Computed values

compound  system  functional  remark  reaction energy for dissociation at 0 K [eV]
the gas-phase dissociation LuF3⁻ → LuF2 + F⁻  -  ωB97M-V//ωB97X-D3(BJ)  not checked against measurements  4.27
unimolecular decomposition of isolated HSCH2CH2SH⁺ to H and a rearranged HSCHCH2SH⁺ ion  parent molecule: 1,2-ethanedithiol  ωB97M-V//ωB97X-D3(BJ)  not checked against measurements  2.25